Calculated properties

| Formula | Symmetry | Case | Method | Remark | Result |
|---|---|---|---|---|---|
| Ag7Cu2 (100) | P-1 | 19.2-Å-thick slab | DFT (r2SCAN) | doubtful: a label or description may not fit the structure that was computed | γ_surf 1.18 J/m2 |
| KPrS2 | R-3m | - | rMS-RPBEl | doubtful: the cells may be in different spin or electronic states, so their differences needn't come from the stated change | density of electronic states g(E) within roughly 0.4 eV on either side of the Fermi level 0.782 states/eV per atom |
| BCaPt3 | P-31m | neutral Ar interstitial defect, 30-atom supercell | DFT-PBEsol | - | density of electronic states g(E) within roughly 0.4 eV on either side of the Fermi level 0.297 states/eV per atom |
| FeCo3Ga4 | P4/mmm | - | HSE12 | - | density of electronic states g(E) within roughly 0.4 eV on either side of the Fermi level 0.238 states/eV per atom; spin polarisation of the electronic states near the Fermi level -23.12 %; max. atomic spin moment m_s 3.154 μ_B |
| 2H-CuO2Y | P63/mmc | substitutional Bi impurity at the Cu site, site fraction 1/8 | DFT (r2SCAN) | doubtful: the moment doesn't fit the electron count, so bands are partly filled on this k-mesh | net spin magnetization integrated over the cell 1 μ_B; max. atomic spin moment m_s 0.137 μ_B |
| AsCrTe | Pca21 | - | SCAN+rVV10 | - | computed band gap 0.79 eV |
| ordered In0.2Ga0.8P0.2Sb0.8 | R3m | - | DFT (r2SCAN) | - | E_form -0.21 eV per atom |
| La4Rh3 | I-43d | neutral Rh-on-La antisite, 28-atom supercell, La-rich conditions | DFT (r2SCAN) | - | ΔE_f 3.46 eV |
| Cr5Al | Cmmm | (010) surface, 12.1 Å film | BLYP | doubtful | computed band gap 0.00 eV |
| As2AuBa2Cu (11-20) | P-6m2 | 8.8-Å-thick slab | hybrid DFT (HSE06) | - | electron affinity 2.49 eV |
| FePt3V2 (010) | Cmmm | 22.6-Å-thick slab | DFT (r2SCAN) | not the ground state; doubtful | density of electronic states g(E) within roughly 0.2 eV on either side of the Fermi level 0.790 states/eV per atom; spin polarisation of the electronic states near the Fermi level 13.41 %; max. atomic spin moment m_s 3.159 μ_B |
| ordered Ti2CS0.5Se0.5 | P-6m2 | - | DFT (r2SCAN) | - | density of electronic states g(E) within roughly 0.2 eV on either side of the Fermi level 0.277 states/eV per atom |